Simulation summary

## In<sub>4</sub>GaAlP<sub>6</sub> in Cm
PBE results
mean electron mass: 0.10 m_e

## VReSe4, sheet
PBE results
mean electron mass: 0.60 m_e

## Zr<sub>2</sub>N<sub>2</sub>O in I4/mmm
r²SCAN results
remark: doubtful
mean electron mass: 0.37 m_e

## HgHF in F-43m
PBEsol results
mean electron mass: 0.23 m_e

## ordered Na<sub>0.5</sub>Li<sub>0.5</sub>S in P3m1
PBEsol results
mean electron mass: 0.50 m_e

## ordered Cd<sub>0.75</sub>Hg<sub>0.25</sub>S<sub>0.5</sub>Se<sub>0.5</sub> in Pmm2
mBJ+SOC results
mean electron mass: 0.18 m_e

## ordered WS<sub>0.75</sub>Se<sub>1.25</sub> in P3m1, +1% equibiaxial strain in (0001)
PBE+D3(BJ) results
mean electron mass: 0.56 m_e

## HgClI in P-4m2
LDA results
remark: doubtful: it relaxed to a cell whose proportions differ from the given one's by over 8%
mean electron mass: 0.16 m_e

## Pb<sub>2</sub>ZrSnO<sub>6</sub> in Pmm2
r²SCAN results
mean electron mass: 0.35 m_e

## KCaCO<sub>3</sub>F in P-6m2
vdW-DF-cx results
mean electron mass: 0.62 m_e

## ordered CdS<sub>0.4</sub>Se<sub>0.2</sub>Te<sub>0.4</sub> in I-4m2
LDA results
mean electron mass: 0.06 m_e

## LaLuAl<sub>2</sub>O<sub>6</sub> in P4/mmm
PBE results
mean electron mass: 0.52 m_e

## ordered Sc<sub>0.5</sub>Al<sub>0.5</sub>N in P4/mmm, +3% equibiaxial strain in (100)
r²SCAN results
mean electron mass: 0.29 m_e

## SnSi<sub>3</sub>CGe<sub>3</sub> in Cm, -2.25% equibiaxial strain in (001)
PBE results
remark: doubtful: the gap is so narrow that the bands may be inverted
mean electron mass: 0.25 m_e

## HfGe<sub>2</sub>SiO<sub>8</sub> in Pmmm, at 7.5 GPa
mBJ results
mean electron mass: 0.47 m_e

## SnWO<sub>5</sub> in Cm
WC results
mean electron mass: 1.55 m_e

## Lu<sub>4</sub>Ti<sub>3</sub>O<sub>12</sub> in R-3, at 4 GPa
r²SCAN results
mean electron mass: 1.42 m_e

## Ba<sub>4</sub>PbSn<sub>5</sub>O<sub>15</sub> in P4/mmm, [100]–[001] shear strain: +6.75%
PBE results
mean electron mass: 0.17 m_e

## InSe, sheet, +2% biaxial strain in its plane
GLLB-SC results
mean electron mass: 0.20 m_e

## TiGe<sub>3</sub>O<sub>8</sub> in C2/m
r²SCAN results
mean electron mass: 1.37 m_e

## CdGa<sub>2</sub>O<sub>4</sub> in Cc
PBE results
mean electron mass: 0.19 m_e

## InAlSb2 in R3m, -3% uniaxial strain along [0001], other dimensions held
PBEsol results
mean electron mass: 0.03 m_e

## Sr<sub>2</sub>LaTaO<sub>6</sub> in Pmm2
PBEsol results
mean electron mass: 0.51 m_e

## Cd2Bi2S4IBr in Cm, +1.2% biaxial strain in the (001) plane
PBEsol results
mean electron mass: 0.29 m_e